Calculated properties

a Si dangling bond (backed by two Si and one Ge) near the interface of SiO2 on Si0.5Ge0.5(001) strained to Si, 0.8 Å into the Si0.5Ge0.5 from interface 2, total charge 0, reaction: Si-H + H2O → Si-OH + H2 by r2SCAN (remark: one path at one site in one model; not checked against measurements) => energy of the initial state relative to the neutral passivated site alone and H2O in the gas 0.24 eV, energy of the transition state relative to the neutral passivated site alone and H2O in the gas 1.45 eV, energy of the final state relative to the neutral passivated site alone and H2O in the gas 0.06 eV